We ran DFT-r2SCAN on interstitially dissolved N at the [1-10] symmetric tilt Σ3 (112) grain boundary in CsCl-type IrAl (most stable interstitial site, solute coverage of 1 atom per 0.88 nm²) (remark: not checked against measurements) and found that its segregation energy from an interstitial site in bulk IrAl (negative if bound) is -2.16 eV.
We ran DFT-r2SCAN on interstitial C at the metastable form of the coincidence interface of IrAl(110) with O-terminated α-quartz SiO2(0001) (energetically preferred interstitial site, solute coverage of one atom per 1.27 nm², surface unit cells matched 10:6, relative rotation 0°, 1.4% and -0.6% strain on SiO2) (remark: not checked against measurements; an idealized interface, with no sites tried inside the SiO2; the partner has distorted; the clean interface may be only metastable; the host has moments that may be an artifact) and found that its segregation energy from an interstitial site in bulk IrAl (negative if bound) is -5.11 eV.
When interstitial H at the coincidence interface of IrAl(110) with Ta-terminated WC-type TaN(0001) (one solute atom per 1.14 nm², matched at 9:16 surface cells, rotated by 5.9°, TaN strained by -0.4% and -4.2%) is calculated with DFT-r2SCAN (remark: not checked against measurements; an idealized interface, with no sites tried inside the TaN), the segregation energy from an interstitial site in bulk IrAl (negative if bound) (most stable site) is -1.64 eV.